| formula | space group | case | method | remark | result |
|---|---|---|---|---|---|
| amorphous Ga-Zn-O with Ga:Zn = 2:1 | - | 96 O atoms, defect-free, quenched sample 6 | r²SCAN | not checked against measurements; a learned potential made the glass | mean initial-state O 1s binding-energy shift (of the 45 bonded to 2 Ga and 1 Zn, relative to the mean of all) -0.09 eV; mean initial-state O 1s binding-energy shift (of the 6 bonded to 2 Ga and 2 Zn, relative to the mean of all) 0.23 eV; mean initial-state O 1s binding-energy shift (of the 24 bonded to 3 Ga, relative to the mean of all) 0.24 eV; mean initial-state O 1s binding-energy shift (of the 3 bonded to 3 Ga and 1 Zn, relative to the mean of all) 0.30 eV; mean initial-state O 1s binding-energy shift (of the 10 bonded to 1 Ga and 2 Zn, relative to the mean of all) -0.34 eV; mean initial-state O 1s binding-energy shift (of the 5 bonded to 1 Ga and 3 Zn, relative to the mean of all) 0.16 eV |
| hydroxylated anatase TiO2(001), with 4.7 terminal OH per nm² | - | surface Ti atom (bonded to 5 O, and to Cl of the adsorbate; 1.6 Å below the adsorbate-free surface's top heavy atom; one of 3 alike) beside intact adsorbed HfCl4, coverage 0.78 per nm² | HSE06 ΔSCF on r2SCAN+rVV10 geometries | its lab check passed, but had no case like this; the real surface's full reconstruction is left out; its calibration, in a metal, may not carry over; less sure for a transition metal in a compound | core-level Ti 2p3/2 binding energy (from the vacuum level of the adsorbate-free surface, calibrated to one measured line) 463.61 eV |
| α-cristobalite SiO2(101) with 4.9 single Si-OH groups per nm² | - | reaction O-Mn(iPr-amd)* + N2H4 → O-Mn(NHNH2)* + HiPr-amd (co-reactant's ligand exchange; following O-H* + Mn(iPr-amd)2 → O-Mn(iPr-amd)* + HiPr-amd; the grafted Mn is bonded to one O and one OH of the surface; iPr-amd = N,N'-diisopropylacetamidinato), 1.63 nm² cell | transition-state theory on rev-vdW-DF2//r2SCAN+rVV10 | r2SCAN+rVV10 missed its lab check on barriers; a barrierless path may exist; a lower path may exist; the products lie above the transition state | log10 of the rate of crossing the barrier in s⁻¹ (from the gas at 1 Torr, per free site, 400 °C) 4.4; log10 of the rate constant of crossing the barrier in s⁻¹ (from the adsorbed state, 100 °C) 5.8; log10 of the rate constant of crossing the barrier in s⁻¹ (from the adsorbed state, 200 °C) 7.3; log10 of the rate constant of crossing the barrier in s⁻¹ (from the adsorbed state, 300 °C) 8.2; log10 of the rate constant of crossing the barrier in s⁻¹ (from the adsorbed state, 400 °C) 8.9 |
| gas-phase dissociative ionization e⁻ + YCl2(NMe2) → YCl2 + NMe2⁺ (rearranged) + 2 e⁻ | - | - | r2SCAN-D4//ωB97X-D3(BJ) | not checked against measurements | thermochemical threshold energy at 0 K 9.60 eV |
| the gas-phase reaction Mo(MeCp)(CO)2(NO) + SiH(OSiH3)3 → MoH(CO)2(NO) + Si(OSiH3)3(cyclo[C(CH3)CHCHCHCH]) | - | second reactant: a molecular model of a hydride; surface modeled: silica | transition-state theory with Eckart tunneling on PW6B95-D3(BJ)//ωB97X-D3(BJ) | not checked against measurements | log10 of the rate constant in cm³ molecule⁻¹ s⁻¹ (100 °C, high-pressure limit) -51.1; log10 of the rate constant in cm³ molecule⁻¹ s⁻¹ (200 °C, high-pressure limit) -42.2; log10 of the rate constant in cm³ molecule⁻¹ s⁻¹ (300 °C, high-pressure limit) -37.4; log10 of the rate constant in cm³ molecule⁻¹ s⁻¹ (400 °C, high-pressure limit) -34.4 |
| hexagonal GaN | - | (Fe_Ga–As_N) defect complex, charge -1, spin 2, about C1 symmetry, nucleus: Ga with 4 N at 1.94 to 1.95 Å, 4.64 Å from the atom with the most spin | PBEsol on HSE06 geometries | the isotropic part lacks core polarization | isotropic ⁶⁹Ga hyperfine coupling a 26.9 MHz; axial ⁶⁹Ga hyperfine coupling b (A∥ = a + 2b) 1.18 MHz |
| β-Si3N4(0001) surface terminated with 6.0 NH2 and 6.0 NH per nm² | - | band of the bend of NH bonded to two Si (the lower in wavenumber of 2 such; 2 modes per cell) at the reacting site before the step N-H* + MoCl5 → N-MoCl4* + HCl, 1.5 nm² cell | r2SCAN+rVV10 | - | share of the named motion in the band 69 % |
| metathesis reaction IrH3F3 + SiH4 → IrH4F2 + SiH3F in the gas phase | - | - | ωB97M-V//ωB97X-D3(BJ) | not checked against measurements; DFT didn't confirm the whole path; a species has a lower, rearranged form; strong spin-orbit coupling is left out; a species is a high-lying quartet, not what would really form | transition-state enthalpy at 298 K (relative to the separated reactants, quartet path, step 1 of 2) -53.0 kJ/mol |
| wurtzite ZnO | #186 | (Na_Zn–Li_Zn) defect complex, charge -1, spin 1/2, about C1 symmetry, nucleus: Li with 4 O at 1.92 to 2.04 Å, part of the defect, 2.04 Å from the atom with the most spin | DD-PBE0 on HSE06 geometries | - | isotropic ⁷Li hyperfine coupling a -3.46 MHz; axial ⁷Li hyperfine coupling b (A∥ = a + 2b) 2.67 MHz; quadrupole coupling eQVzz/h of ⁷Li -0.19 MHz; net spin on the atom (in its Voronoi cell) -0.003 electrons |
| RuO2 | #136 | decohesion between adjacent (100) planes, rutile-type structure, cut between atomic planes 0.50 Å apart, with O outermost on both sides | PBEsol on rescaled r2SCAN geometries | not checked against measurements | relaxed work of separation (both faces together, in the 1×1 cell) 3.32 J/m² |
| Si(110)–SiO2 interface | - | Si atom (bonded to 3 Si at 2.34 to 2.38 Å and 1 Sb at 2.62 Å; bonded to the added Sb; 1.0 Å into the Si from the interface) at a Si dangling bond (backed by two O and one Si) with Sb in place of the Si (charge 0; 1.7 Å into the amorphous SiO2 from the interface) in a stack | PBEsol ΔSCF on HSE06 geometries | atoms' shifts narrowly missed their lab check; one small model of the interface; the frozen core made Si's shifts 12% too large in test molecules | core-level Si 2p binding-energy shift (relative to the mean line inside the Si without the defect) -0.20 eV; initial-state part of the Si 2p shift (relative to the mean line inside the Si without the defect) -0.25 eV; final-state (screening) part of the Si 2p shift (relative to the mean line inside the Si without the defect) 0.05 eV |
| otherwise uncovered germanium (001) surface with 2×1 periodicity | - | reaction SiHCl2* → SiCl2* + H* (decomposition of an adsorbed fragment; the group's H moves to a surface Ge atom that is bonded to its site, and its Si atom bonds to a surface Ge atom that is bonded to its site) at neighbouring atoms of two dimers in one row (Ge-SiHCl2 and Ge-H), 2.56 nm² cell | transition-state theory on RPBE//r2SCAN+rVV10 | r2SCAN+rVV10 missed its lab check on barriers; the reference surface relaxed to a lower form | log10 of the rate constant of crossing the barrier in s⁻¹ (300 °C) 5.6; log10 of the rate constant of crossing the barrier in s⁻¹ (400 °C) 6.7; log10 of the rate constant of crossing the barrier in s⁻¹ (500 °C) 7.5 |
| reaction SiH3N(CH3)2* → N(CH3)2* + SiH3* on Si-terminated NbSi2(10-12) whose surface already holds 7.8 CH3 per nm² | - | 1.53 nm² cell | rev-vdW-DF2 | the saddle has no imaginary mode on a rigid slab; the surface itself rearranges; the layer rearranges into a higher form than its reference, and a lower one may exist; may include a further rebuilding of the surface | N-Si distance in the transition state (breaking bond) 2.32 Å; net Bader charge on the adsorbate in the transition state -1.06 e; zero-point correction to the forward barrier 0.00 eV |
| diffusion of the F interstitial or interstitialcy along the Σ5 (310)[001] symmetric tilt grain boundary in rock-salt TiN | - | - | r²SCAN | not checked against measurements | migration barrier (along [001]) 2.30 eV |
| C | #227 | (N_C–Mg_C) defect complex, charge 0, spin 1/2, about Cs symmetry, nucleus: C with 3 C at 1.48 to 1.49 Å and 1 Mg at 1.87 Å, with the most spin | r2SCAN on HSE06 geometries | in a test radical the isotropic part was over 25% off the all-electron value | isotropic ¹³C hyperfine coupling a 85.9 MHz; axial ¹³C hyperfine coupling b (A∥ = a + 2b) 55.9 MHz |
| amorphous Ga-Zn-O with Ga:Zn = 1:1 | - | Zn atom (with a share of the trapped electrons; neighbours O at 2.00, 2.08 and 2.24 Å; nearest metal Zn at 2.42 Å; 2.84 Å from the defect) at an O vacancy holding one H (charge -1; as H on metal; the missing O was bonded to 1 Ga and 2 Zn; nearest metals Ga at 1.7 Å, Zn at 2.0 Å, Zn at 2.3 Å, Zn at 2.8 Å and Ga at 3.6 Å) | HSE06 ΔSCF on r2SCAN geometries | not checked against measurements; a learned potential made the glass; it may ionize in a larger cell; metals trap two of the electrons; without the cell's charged background, about 0.2 eV higher per unit of positive charge | core-level Zn 2p binding-energy shift (relative to its element's mean in the defect-free film) -0.33 eV |
| elementary step Rh(acac)3* → Rh(CH3C(O)CHC(CH2)O)(acac)2* + H* on Rh(211) with 5.6 Al nm⁻² preadsorbed | - | 1.78 nm² cell, acac: acetylacetonate | r2SCAN+rVV10//rev-vdW-DF2 | the same calculation in rev-vdW-DF2 missed its lab check on clean surfaces' barriers; the slab's lower magnetic state isn't used | activation barrier from the adsorbed reactant 0.40 eV; energy of the transition state relative to the gas-phase reactant -3.29 eV; energy of the transition state less that on the clean surface, both relative to the gas -0.03 eV |
| N dangling-bond site backed by two Si with H added, close to the Si3N4/polar-Al0.25Ga0.75N interfaces | - | 5.3 Å into the amorphous Si3N4 from interface 1, the metal face, (0001), of Al0.25Ga0.75N against Si3N4 | HSE | one site in one model; a lower structure may be missing; the defect moves or rebonds away from this site; not checked against measurements | binding energy (positive if bound) relative to interstitial H 5.7 Å into the amorphous Si3N4 (Fermi level at the CBM of Al0.25Ga0.75N) -0.38 eV |
| ZrCl3 adsorbed on Al-terminated D023-ZrAl3(110) | - | - | detailed balance with unit sticking on RPBE//rev-vdW-DF2 | the same calculation in rev-vdW-DF2 missed its lab check on binding energies | log10 of the desorption rate constant in s⁻¹ (200 °C) -0.8; log10 of the desorption rate constant in s⁻¹ (300 °C) 2.4; log10 of the desorption rate constant in s⁻¹ (400 °C) 4.6 |
| As on Si's site with added H near the interface of SiO2 on Si0.75Ge0.25(001) strained to Si | - | 3.5 Å into the Si0.75Ge0.25 from interface 1 | HSE | one site in one model; the passivant doesn't stay bonded at the defect; its depth differs with its charge; not checked against measurements | binding energy (positive if bound) relative to a free H atom (Fermi level at the VBM of Si0.75Ge0.25) 0.78 eV; binding energy (positive if bound) relative to a free H atom (Fermi level at mid-gap of Si0.75Ge0.25) 1.24 eV; binding energy (positive if bound) relative to a free H atom (Fermi level at the CBM of Si0.75Ge0.25) 1.70 eV |
| monoclinic ZrO2 | P21/c | Y on Zr's site next to interstitial F, in its lowest form at each charge | r²SCAN | not checked against measurements | lowest principal value of the elastic dipole (positive if it expands the crystal) (charge -2, Fermi level at the valence band top) 8.4 eV; middle principal value of the elastic dipole (positive if it expands the crystal) (charge -2, Fermi level at the valence band top) 10.5 eV; highest principal value of the elastic dipole (positive if it expands the crystal) (charge -2, Fermi level at the valence band top) 16.6 eV |
| Ni3Si | Pm-3m | In migration by the interstitial mechanism | PBEsol on r2SCAN geometries | not checked against measurements; a lower, disordered structure isn't counted | migration barrier (in all three dimensions) 2.06 eV; solution energy at the highest saddle (against bulk In) 7.15 eV |
| orthorhombic Hf0.5Zr0.5O2 between W(001) electrodes | - | W atom (bonded to 1 H at 1.85 Å and 10 W at 2.74 to 3.23 Å; bonded to the added H; 3.1 Å into the electrode from the electrode's outer plane that the polarization points away from) at interstitial H (3.0 Å into the electrode from the electrode's outer plane that the polarization points towards) in a stack | PBEsol ΔSCF on r2SCAN geometries | atoms' shifts narrowly missed their lab check; one small model of the interface | core-level W 4f binding-energy shift (relative to the same atom without the defect) 0.11 eV; initial-state part of the W 4f shift (relative to the same atom without the defect) 0.12 eV; final-state (screening) part of the W 4f shift (relative to the same atom without the defect) -0.01 eV |
| amorphous In-Ga-O with In:Ga = 1:1 | - | O atom (neighbours Ga at 1.86 Å (which has 4 O), In at 2.12 Å (5 O), In at 2.14 Å (5 O); 2.19 Å from the defect) at an O vacancy (charge +2; the missing O was bonded to 1 In and 2 Ga; nearest metals Ga at 1.8 Å, Ga at 2.3 Å, In at 2.5 Å, In at 3.1 Å and In at 3.4 Å) | HSE06 on r2SCAN geometries | such values missed their lab check; a learned potential made the glass | quadrupole coupling C_Q of ¹⁷O 5.50 MHz; field-gradient asymmetry η 0.60 |